Simulation summary

r2SCAN meta-GGA gives a neutral arsenic monovacancy in tetragonal MnFeAs (under arsenic-rich conditions) a defect formation energy of 2.08 eV.
r²SCAN+rVV10 predicts that a neutral sulfur monovacancy in barium disulfide in C2/c (under sulfur-rich conditions) has a defect formation energy of 0.91 eV.
r2SCAN meta-GGA gives a neutral titanium monovacancy in barium metatitanate in Amm2 (under titanium-rich conditions) a defect formation energy of 13.51 eV.
r²SCAN+rVV10 predicts that a neutral Se vacancy in WMo3Se8 in P-6m2 (site 2h at 1/3 2/3 0.44, Se-rich) has a defect formation energy of 3.06 eV.
r²SCAN+rVV10 predicts that a neutral tungsten monovacancy in tungsten sulfide selenide in P-3m1 (Wyckoff position 2d (1/3, 2/3, 0.63), W-rich conditions) has a defect formation energy of 5.56 eV.
r2SCAN meta-GGA gives a neutral silicon monovacancy in tricopper silicide in Pm-3m (under silicon-rich conditions) a defect formation energy of 0.79 eV.
r²SCAN+rVV10 predicts that a neutral S vacancy in 1T-NbS2 in P-3m1 (S-rich) has a defect formation energy of 1.92 eV.
r2SCAN meta-GGA predicts that a neutral bismuth monovacancy in sillenite Bi12TiO20 (under bismuth-rich conditions) has a defect formation energy of 5.41 eV.
r2SCAN meta-GGA gives a neutral manganese monovacancy in ErMn12 in I-4m2 (Wyckoff position 8h (0.25, 0.75, 0.25), in the Mn-rich limit) a defect formation energy of 1.52 eV.
r2SCAN meta-GGA gives a neutral palladium monovacancy in Pd6Pt3Sn in P21/m (Wyckoff 2e, x = 0.36, y = 0.25, z = 0.8, palladium-rich growth conditions) (remark: ends as Sn on Pd's site beside a vacancy of Sn) a defect formation energy of 0.23 eV.
r2SCAN meta-GGA predicts that a neutral gallium monovacancy in Hf6Pd7Ga16 in Fm-3m (32f position, fractional coordinates 0.12, 0.12, 0.12, gallium-rich environment) (remark: ends as Pd on Ga's site beside a vacancy of Pd) has a defect formation energy of 0.03 eV.
r2SCAN meta-GGA predicts that a neutral thorium monovacancy in Th7Os3 in P63mc (6c position, (x, y, z) = (0.46, 0.54, 0.52), thorium-rich environment) has a defect formation energy of 2.48 eV.
r2SCAN meta-GGA gives a neutral oxygen monovacancy in LaGdHf2O7 in Imma (Wyckoff 4e, x = 0, y = 0.25, z = 0.83, oxygen-rich growth conditions) a defect formation energy of 6.26 eV.
r2SCAN meta-GGA gives a neutral manganese monovacancy in ζ-dimanganese nitride in Pbcn (under manganese-rich conditions) a defect formation energy of 1.28 eV.
r²SCAN+rVV10 predicts that a neutral silicon monovacancy in zirconium silicon telluride in P4/nmm (under silicon-rich conditions) has a defect formation energy of 2.35 eV.
r²SCAN+rVV10 predicts that a neutral Se vacancy in La3Se4 in I-43d (Se-rich) has a defect formation energy of 4.19 eV.
r²SCAN+rVV10 predicts that a neutral selenium monovacancy in 3R-molybdenum(IV) selenide (under Se-rich growth conditions, 3a site at x = 0, y = 0, z = 0.25) has a defect formation energy of 3.01 eV.
r2SCAN meta-GGA gives a neutral Ni vacancy in Ni2In3 in P-3m1 (Ni-rich) a defect formation energy of 0.55 eV.
r²SCAN+rVV10 predicts that a neutral Pb vacancy in PbSnTe2 in R-3m (Pb-rich) has a defect formation energy of 1.12 eV.
r2SCAN meta-GGA predicts that a neutral strontium monovacancy in SrNi4Sn2 in I4/mcm (under strontium-rich conditions) has a defect formation energy of 2.73 eV.
r2SCAN meta-GGA predicts that a neutral ytterbium monovacancy in YbOs2Si2 in I4/mmm (under ytterbium-rich conditions) has a defect formation energy of 4.37 eV.
r2SCAN meta-GGA gives a neutral Pd vacancy in Ag2PdO2 in Immm (Pd-rich) a defect formation energy of 1.65 eV.
r2SCAN meta-GGA gives a neutral calcium monovacancy in CaMg2Ni9 in R-3m (under calcium-rich conditions) a defect formation energy of 3.24 eV.
r2SCAN meta-GGA predicts that a neutral cobalt monovacancy in ErCo2Si2 in I4/mmm (under cobalt-rich conditions) has a defect formation energy of 1.68 eV.